r2SCAN+rVV10 shifted to the HSE06 gap run on C13H11Cl2NO2S (space group P-1) finished: onset of direct absorption at 1 per μm = 4.32 eV, computed onset above band gap = 0.05 eV, onset of direct absorption at 10 per μm = 4.69 eV, direct absorption at 589 nm = 0.00 per μm, efficiency of an ideal solar cell 0.5 μm thick by direct absorption = 0.0 %
r2SCAN shifted to the HSE06 gap + spin-orbit coupling run on Ag2TeCl6 (space group R-3) finished: onset of direct absorption at 1 per μm = 3.25 eV, computed onset above band gap = 0.11 eV, onset of direct absorption at 10 per μm = 3.28 eV, direct absorption at 589 nm = 0.00 per μm, efficiency of an ideal solar cell 0.5 μm thick by direct absorption = 2.4 %
r2SCAN shifted to the HSE06 gap run on LaF3 (lanthanum fluoride) (space group P63cm) finished: onset of direct absorption at 1 per μm = 9.93 eV, computed onset above band gap = 0.15 eV, onset of direct absorption at 10 per μm = 10.06 eV, direct absorption at 589 nm = 0.00 per μm, efficiency of an ideal solar cell 0.5 μm thick by direct absorption = 0.0 %
r2SCAN shifted to the HSE06 gap run on NASICON-type Na4O12Si3Zr2 finished: onset of direct absorption at 1 per μm = 6.60 eV, computed onset above band gap = 0.49 eV, onset of direct absorption at 10 per μm = 6.86 eV, direct absorption at 589 nm = 0.00 per μm, efficiency of an ideal solar cell 0.5 μm thick by direct absorption = 0.0 %